Q: What does r2SCAN+U give for KFe3Se2O14H6 [R-3m, #166]?
A: The isochoric specific heat at 298 K is 0.696 J/(g K).

Q: What does r2SCAN+U give for MoF3 [R-3c]?
A: The isochoric specific heat at 298 K is 0.542 J/(g K).

Task: estimate the r2SCAN+rVV10 result for Ba3LaScS6 (barium lanthanum scandium sulfide) [R-3c, #167].
Answer: isochoric specific heat at 298 K 0.326 J/(g K)

Task: estimate the r2SCAN+U result for 1:2 ordered perovskite barium cobalt niobate.
Answer: isochoric specific heat at 298 K 0.382 J/(g K)

Q: What does DFT-r2SCAN give for SrMg2Ga2N4 (strontium magnesium gallium nitride) [Cm, #8]?
A: The isochoric specific heat at 298 K is 0.515 J/(g K).

Q: What does DFT-r2SCAN give for ZnYAsO [P4/nmm, #129]?
A: The isochoric specific heat at 298 K is 0.363 J/(g K).

Q: What does r2SCAN+U give for Al2CrO5 (aluminum chromium oxide) [C2/c, #15]?
A: The isochoric specific heat at 298 K is 0.708 J/(g K).

Task: estimate the DFT-r2SCAN result for ZnO [P3m1].
Answer: isochoric specific heat at 298 K 0.490 J/(g K)

Task: estimate the r2SCAN+U result for FeLiAs2O7 [C2, #5].
Answer: isochoric specific heat at 298 K 0.612 J/(g K)

Q: What does DFT-r2SCAN give for Cu4HfSe4 (copper hafnium selenide) [I-42m, #121]?
A: The isochoric specific heat at 298 K is 0.287 J/(g K).

Task: estimate the r2SCAN+rVV10 result for Ba4TeSeS2 [P2/m, #10].
Answer: isochoric specific heat at 298 K 0.237 J/(g K)

Q: What does r2SCAN+rVV10 give for Sr2CaSnSe4 (strontium calcium tin selenide) [P2/m, #10]?
A: The isochoric specific heat at 298 K is 0.298 J/(g K).

Q: What does DFT-r2SCAN give for defect-spinel aluminum sulfide?
A: The isochoric specific heat at 298 K is 0.706 J/(g K).

Task: estimate the DFT-r2SCAN result for SrAl12O19 [P63mc].
Answer: isochoric specific heat at 298 K 0.720 J/(g K)

Q: What does r2SCAN+rVV10 give for ZnMnAl4Se8 (zinc manganese aluminum selenide) [P-4, #81]?
A: The isochoric specific heat at 298 K is 0.369 J/(g K).

Task: estimate the r2SCAN+U+rVV10 result for W6PCl17 [C2, #5].
Answer: isochoric specific heat at 298 K 0.315 J/(g K)

Q: What does r2SCAN+rVV10 give for SrCaSn2Te4 (strontium calcium tin telluride) [P2/m, #10]?
A: The isochoric specific heat at 298 K is 0.224 J/(g K).

Task: estimate the r2SCAN+rVV10 result for La4N2Se3 [C2/c, #15].
Answer: isochoric specific heat at 298 K 0.250 J/(g K)

Q: What does DFT-r2SCAN give for CuGaSiSe4 [I-4]?
A: The isochoric specific heat at 298 K is 0.337 J/(g K).

Task: estimate the r2SCAN+rVV10 result for ScPSe4 [C2/m, #12].
Answer: isochoric specific heat at 298 K 0.349 J/(g K)

Q: What does r2SCAN+U give for nickel sulfate (NiSO4) [Pmn21, #31]?
A: The isochoric specific heat at 298 K is 0.625 J/(g K).

Task: estimate the DFT-r2SCAN result for LiCl [P63mc].
Answer: isochoric specific heat at 298 K 1.04 J/(g K)

Task: estimate the DFT-r2SCAN result for LiBaH3 [Pm-3m].
Answer: isochoric specific heat at 298 K 0.482 J/(g K)

Q: What does DFT-r2SCAN give for Cu2SiSe3 [Cmc21, #36]?
A: The isochoric specific heat at 298 K is 0.353 J/(g K).

Q: What does DFT-r2SCAN give for neodymium oxytungstate (Nd2WO6) [P212121, #19]?
A: The isochoric specific heat at 298 K is 0.307 J/(g K).

Q: What does DFT-r2SCAN give for SrZrB2O6 [R-3, #148]?
A: The isochoric specific heat at 298 K is 0.547 J/(g K).

Task: estimate the DFT-r2SCAN result for magnesium perchlorate (Mg(ClO4)2) [P21/c, #14].
Answer: isochoric specific heat at 298 K 0.776 J/(g K)

Task: estimate the DFT-r2SCAN result for Mg3Nb6O11 (magnesium niobium oxide) [P-3m1, #164].
Answer: isochoric specific heat at 298 K 0.470 J/(g K)

Q: What does r2SCAN+rVV10 give for rhombohedral tetracesium lead hexabromide?
A: The isochoric specific heat at 298 K is 0.223 J/(g K).

Task: estimate the DFT-r2SCAN result for TiBaOF4 [Pbcm, #57].
Answer: isochoric specific heat at 298 K 0.523 J/(g K)

Task: estimate the r2SCAN+rVV10 result for MgMn3Se4 [Pmn21].
Answer: isochoric specific heat at 298 K 0.371 J/(g K)

Task: estimate the DFT-r2SCAN result for barite (barium sulfate).
Answer: isochoric specific heat at 298 K 0.434 J/(g K)